Computed values

compound	symmetry	method	result
LaPdAuGa2	P4/nmm	r²SCAN	Re(ε) at 633 nm -6.1; ε2 at 633 nm 16
Li5WBr8	Cmmm	r2SCAN+U	density-of-states mass of conduction electrons 9.8 m₀; effective conduction band density of states (300 K) 7.7e+20 per cm³; CB1–CB2 separation within the CBM spin channel 0.00 eV; hole mass 45 m₀; valence band DOS mass 17 m₀; valence band effective density of states Nv at 300 K 1.7e+21 per cm³
C28H24CoN6O8	P-1	r2SCAN+rVV10	net spin moment 0.04 μB/atom
EuSi6ON8	Imm2	r²SCAN	V/N 11.9 A^3/atom
Fr4Pa3Si4O17	C2/m	r²SCAN	net spin moment 0.04 μB/atom
Bi2Cr3O8	P63mc	r2SCAN+U	average net Bader charge per Bi atom 1.88 e; average net Bader charge per Cr atom 1.95 e; average net Bader charge per O atom -1.20 e
SrLa2As3	P-3m1	r2SCAN+rVV10	shear modulus G 25.0 GPa; Young's modulus (Y) 65.6 GPa; lateral contraction ratio ν 0.31; crystallographic density Dx 5.43 g/cc; bulk modulus (K) 58.4 GPa; universal anisotropy index A^U 1.7
Fe2As3Se	Pm	r²SCAN	C44 82.3 GPa; C55 138 GPa; C66 130 GPa; C15 5.7 GPa; C25 3.0 GPa; C35 2.0 GPa
Ag2Zn4Ga	C2/m	r²SCAN	average net Bader charge per Ag atom -0.27 e; average net Bader charge per Zn atom 0.12 e; average net Bader charge per Ga atom 0.07 e
Ba2Mg4GaSi3	P-4m2	r²SCAN	mean ε2 over 800–2500 nm (interband only, no Drude term) 14
K2PbO3	Cmc2_1	HSE	calculated direct band gap 2.75 eV; calculated Eg (with SOC) 2.74 eV; calculated minimum direct band gap with spin-orbit coupling 2.76 eV
Fe5Pt	Cmmm	r²SCAN	Re(ε) at 633 nm -3.5; ε2 at 633 nm 18
GdSI	Pmmn	r2SCAN+rVV10 shifted to the HSE06 gap	a-axis refractive index at 589 nm 2.33; refractive index at 589 nm for light polarized along b 2.25; refractive index n in the crystallographic c direction at λ = 589 nm 2.21
Sc3Mn2PdGe3	Amm2	r²SCAN	formation enthalpy -0.80 eV per atom
Fr2NpO4	I4/mmm	r2SCAN shifted to the HSE06 gap	real part of the refractive index at 589 nm with the electric field perpendicular to c 2.03; refractive index n in the crystallographic c direction at λ = 589 nm 2.01
Li11GeAs5	Cm	r²SCAN	Ge 4s partial density of states at the Fermi level per eV per Ge atom 0.017; Ge 4p partial density of states at the Fermi level per eV per Ge atom 0.022; As 4s partial density of states at the Fermi level per eV per As atom 0.002; As 4p partial density of states at the Fermi level per eV per As atom 0.056